Calculations on TiNbAl3Pt3 (Pmm2) with DFT (r2SCAN) yield an average distance from Ti to its 12 nearest neighbors of 2.793 Å.
Calculations on Zr4BTe4 (C2/m) with N12 yield a near-Fermi-level density of states (DOS, window half-width ≈ 0.2 eV) of 0.358 states/eV per atom.
Calculations on VIrRh4 (Cmmm) with DFT (r2SCAN) yield a calculated Eg of 0.00 eV.
With PET-MAD-S 1.6 (machine-learned potential), we obtain for CaScAuTe3 (P21/m) a VRH shear modulus G of 19.01 GPa, an E_Hill of 49.75 GPa, a νH of 0.308, a longitudinal wave velocity of the polycrystalline aggregate of 3.230 km/s, a transverse elastic wave velocity in the polycrystal of 1.700 km/s and a Debye temperature ΘD from the average sound velocity of 186.5 K.
Calculations on AuCu3Al2(001) (I41/amd) (23.0 Å thick film) with r2SCAN+rVV10 yield a calculated Eg of 0.00 eV.
With hybrid DFT (HSE06), we obtain for the (100) surface of CaAgCuSi2 (I-4m2) (6.2 Å film) a near-Fermi-level density of states (DOS, window half-width ≈ 0.2 eV) of 0.244 states/eV per atom.
With DFT (r2SCAN), we obtain for YSc6Se8 (I4/mmm) a near-Fermi-level density of states (DOS, window half-width ≈ 0.4 eV) of 0.525 states/eV per atom.
Calculations on a neutral arsenic vacancy defect (8-fold site) in RbZn4As3 (P4/mmm) (32-atom simulation cell, with respect to the elemental phases) with DFT (PBEsol) yield a formation energy E_f of 1.46 eV.
Calculations on the (11-20) surface of Pt2CuZn (R-3m) (5.5 Å film) with optB88-vdW yield an E_vac − EF of 4.99 eV.
Calculations on Sr2Zn3As2O2 (I4/mmm) with DFT (r2SCAN) yield an atomic volume of 17.6 Å^3/atom.
With SG4, we obtain for HfZrGe (P-62m) a near-Fermi-level density of states (DOS, window half-width ≈ 0.4 eV) of 0.645 states/eV per atom.
Calculations on Ba3Sr3SnPb2Ge3 (C2) with hybrid DFT (HSE06) yield a near-Fermi-level density of states (DOS, window half-width ≈ 0.4 eV) of 0.310 states/eV per atom.
Calculations on HfNbIn (I4mm) with hybrid DFT (HSE06) yield a near-Fermi-level density of states (DOS, window half-width ≈ 0.2 eV) of 0.784 states/eV per atom and a Fermi velocity averaged over the Fermi surface of 2.746 10⁵ m/s.
Calculations on MgPb3S4(11-20) (R-3m) (4.0 Å thick film) with hybrid DFT (HSE06) yield a calculated Eg of 3.08 eV.
With WC, we obtain for a neutral Ca interstitial in Ca2Ag5Zn2 (P4/mmm) (36-atom cell, from the pure elements) (remark: doubtful: it includes the strain energy of another functional's geometry) a formation energy E_f of 1.18 eV.
Calculations on Se substituting for Te (site 1 of 2) in CdZn5S4Te2 (P3m1) (1 in 8) with DSH yield a calculated largest Eg near the Fermi energy of 1.632 eV and a calculated energy separation between the highest filled and lowest empty states of 1.632 eV.